Within r2SCAN meta-GGA, MgCd2ZnSe4 [P3m1] is found to have an atomic volume of 26.7 A^3/atom.
Within BEEF-vdW, a thin (101)-oriented layer of BaCo₂N₂ (~8 Å thick, indexed on the ordered crystal's axes, outermost Co replaced by Zn) is found to have a magnetization M of 0.04 μB/atom.